Simulation summary

According to ωB97M-V//ωB97X-D3(BJ), the reactant complex of the gas-phase ligand exchange Pt(acac)2 + BCl3 → Pt(acac)Cl + BCl2OC(CH3)(CHC(CH3)(O)) (singlet; acac: acetylacetonate) (remark: not checked against measurements) has an enthalpy at 298 K relative to the separated reactants of -26.4 kJ/mol. At the ωB97M-V//ωB97X-D3(BJ) level, the pre-reaction complex of the gas-phase protolysis Mo(OH)2Cl3 + H2O → Mo(OH)3Cl2 + HCl (spin doublet) (remark: not checked against measurements) shows an enthalpy at 298 K relative to the separated reactants of -61.8 kJ/mol. At the PW6B95-D3(BJ)//ωB97X-D3(BJ) level, the reactant complex of the gas-phase abstraction ScCp2Cl + CH3 → ScCp2 + CH3Cl (spin doublet) (remark: not checked against measurements) shows an enthalpy at 298 K relative to the separated reactants of -23.3 kJ/mol. According to ωB97M-V//ωB97X-D3(BJ), the pre-reaction complex of the gas-phase protolysis PtH2F4 + H2 → PtH3F3 + HF (singlet state) (remark: not checked against measurements; strong spin-orbit coupling is left out) has an enthalpy at 298 K relative to the separated reactants of -89.1 kJ/mol.